First-principles data

compound & symmetry & system & theory & remark & result \\
\hline
InAlAsSb & P222$_1$ & - & MACE-MPA-0 (machine-learned potential) & - & energy of formation -0.2 eV per atom \\
SnZrCl$_6$ & R$\bar{3}$ & under uniaxial strain of +1.6% in the [0001] direction & LDA & - & energy relative to the unstrained cell 0.463 meV/atom; uniaxial stress, positive in tension 0.407 GPa \\
CoRhAs$_2$ & Pmn2$_1$ & - & PET-OMat-S (machine-learned potential) & - & energy of formation -0.3 eV per atom \\
Cd7S2Se3Te2 & R3m & - & GGA-PBEsol & - & elastic constant C44 12.81 GPa; Poisson's ratio (Hill average) 0.364; longitudinal speed of sound in a polycrystal 3.549 km/s; transverse speed of sound in a polycrystal 1.643 km/s; elastic Debye temperature 179.9 K \\
Hg2Zn3S2Te3 & R3m & - & GGA-PBEsol & - & energy of formation -0.3 eV per atom \\
ScCuHfS4 & Imma & - & HSE & - & calculated band gap 0.9 eV \\
LiBa$_2$CuSb$_2$ & P$\bar{6}$m2 & - & PET-MAD-S 1.6+D3(BJ) (machine-learned potential) & - & bulk modulus 40 GPa \\
tetragonal Al₂GaInN₄ & I4̄2m & biaxially strained by -2.4% in the (001) plane & GGA-PBEsol & without LO-TO splitting & top optical phonon 687 cm⁻¹ \\
NbCd$_3$ & Pm$\bar{3}$m & constrained to the NbIr$_3$ lattice & r²SCAN & - & electron-phonon coupling constant λ 0.099; electrons' mean free path at 300 K 30.07 nm \\
V6AlSb & Pm-3 & - & WC & doubtful: it includes the strain energy of another functional's geometry & energy of formation -0.2 eV per atom \\
YZn & Cmcm & - & PET-OMat-S (machine-learned potential) & without LO-TO splitting & top optical phonon 178 cm⁻¹ \\
Ru$_3$InSi$_2$ & P4/mmm & - & PET-MAD-S 1.6 (machine-learned potential) & - & shear modulus (Hill average) 103.9 GPa; Young's modulus (Hill average) 264.3 GPa; elastic constant C11 375.1 GPa; elastic constant C12 108.8 GPa; elastic constant C13 111.3 GPa; elastic constant C33 329.8 GPa \\
Ba$_2$CoIr$_3$Cu$_2$ & Pm & - & SevenNet-l3i5 (machine-learned potential) & - & shear modulus (Hill average) 30.48 GPa; Young's modulus (Hill average) 81.31 GPa; highest zone-centre vibration of the computed cell 256.5 cm⁻¹; energy of mixing from BaIr2Cu and BaCo2Cu in the R3m structure 7.579 meV/atom; Poisson's ratio (Hill average) 0.334; longitudinal speed of sound in a polycrystal 3.512 km/s \\
BaRuCuGe$_2$ & I$\bar{4}$m2 & - & HSE & - & energy of formation -0.4 eV per atom \\
K$_2$Na$_2$HgAs$_2$ & R$\bar{3}$m & - & PBEsol+SOC & - & lowest optical phonon at the zone centre (negative if imaginary) 32.34 cm⁻¹ \\
Sc$_3$In$_2$Al$_2$N$_7$ & R$\bar{3}$m & +2% (0001) biaxial strain, out-of-plane dimension fixed & r²SCAN & without LO-TO splitting & top optical phonon 680 cm⁻¹ \\
CaPtAl & P$\bar{6}$2m & - & BLYP & - & density of states within about 0.2 eV of the Fermi level 0.462 states/eV per atom \\
Ag2ZnSiS2TeSe & Cm & - & BEEF-vdW & - & energy of formation -0.4 eV per atom \\
Pt$_4$S$_2$Se$_5$Te & P3m1 & +0.5% biaxial strain parallel to (0001) & LDA & - & density of states within about 0.4 eV of the Fermi level 0.293 states/eV per atom \\
MgCu$_2$Ga$_2$S$_5$ & Cm & - & HSE & - & mean distance from Ga to its 4 nearest neighbours 2.304 Å \\
Li$_3$Cu & Pmm2 & - & LDA & - & density of states within about 0.2 eV of the Fermi level 0.398 states/eV per atom; mean Fermi velocity 6.891 10⁵ m/s; Drude plasma energy (mean over directions) 6.406 eV; resistivity times mean free path, ρλ (mean over directions) 9.529 10⁻¹⁶ Ω m² \\
AgAlSe2O8 & C2/m & - & HSE & - & calculated smallest direct gap 3.944 eV \\
Ti$_3$Fe$_2$Zn & P4/mmm & at a pressure of 2.5 GPa & r²SCAN & without LO-TO splitting & top optical phonon 363 cm⁻¹ \\
Zr$_3$VN$_2$ & Amm2 & - & TPSS & doubtful: it includes the strain energy of another functional's geometry & energy of formation -1.2 eV per atom \\